| crystal | symmetry | system | functional | result |
|---|---|---|---|---|
| MgZn3O4 | P3m1 | - | PBEsol | a-axis length 3.250 Å; lattice constant c 20.75 Å; density 4.977 g/cm³; mean nearest-neighbor separation 1.973 Å; shortest center-to-vertex distance in the O coordination polyhedron 1.960 Å; first-shell O bond distance (max.) 1.987 Å |
| CaSnO2Se | Amm2 | at 10 GPa | PBE | a-axis length 5.036 Å; density 5.463 g/cm³ |